Simulation summary

## OH-terminated m-ZrO₂(1̄11) (4.5 bridging OH nm⁻²), C atom (bonded to 3 H and N; one of 8 alike) of intact adsorbed Ti(NMe2)4, θ = 0.75 nm⁻²
HSE06 ΔSCF on r2SCAN+rVV10 geometries results
remark: its lab check passed, but had no case like this; a bond of the surface opens
core-level C 1s binding energy (from the vacuum level of the adsorbate-free surface, calibrated to one measured line): 290.00 eV

## adsorbate-free AlN(101̄0), etch step CF3I(g) → CF2 (on 1 Al) + F (on 1 Al) + I (on 1 Al), where the CF2 is held only through its F, with no bond from its C to the surface (CF3I breaking its C-I bond), in-plane cell area of 0.93 nm²
r2SCAN+rVV10 results
remark: charges from the smooth valence density
Bader charge of the reacting Al atom at the transition state: 2.32 e
Bader charge of the reacting N atom at the transition state: -2.10 e
Bader charge of the reacting C atom at the transition state: 1.68 e
Bader charge of the reacting I atom at the transition state: -0.02 e

## hydroxylated (0001) surface of α-Al₂O₃ at a bridging OH coverage of 15.3 nm⁻², band of the O-H stretch of OH bonded to two Al (the lower in wavenumber of 2 such; 3 modes per cell) at the reacting site before the step Ru(dmbd)(CO)3 → Ru(dmbd)(CO)2* + CO (dmbd = 2,3-dimethylbutadiene), simulation cell of 1.4 nm²
r2SCAN+rVV10 results
remark: not checked against measurements
infrared intensity (per cell, field normal to the surface): 23 km/mol

## hydroxylated monoclinic HfO2(-111), with 2.3 terminal OH and 2.3 bridging OH per nm², C atom (bonded to 3 H and C) of intact adsorbed HNEtMe, coverage 0.76 per nm²
HSE06 ΔSCF on r2SCAN+rVV10 geometries results
remark: not checked against measurements
core-level C 1s binding-energy shift (relative to C bonded to 3 H and C in gaseous HNEtMe): -0.62 eV